Computed values

Cu2Mo2NiPt6W (Amm2) by rev-vdW-DF2 (remark: doubtful: it includes the strain energy of another functional's geometry) -> formation energy referenced to the Cmmm phases of Mo2WPt6Cu3 and Mo2WPt6Ni3 7.350 meV/atom